Computed values

r2SCAN meta-GGA gives the (221) surface of SmNiB4 [Cmmm] (no spin) a work function of 3.68 eV.

r2SCAN meta-GGA predicts that the (0001) surface of Mg3Ga3N5 [R3m] (remark: may be polar) has a surface energy of 1.70 J/m².

r2SCAN meta-GGA predicts that trigonal GeLi3Sb3Te7 [P3m1] has a net moment of 0.00 μB per atom.

r2SCAN meta-GGA predicts that BaCaTl6 [P4/mmm] has a volume of 30.4 Å³ per atom.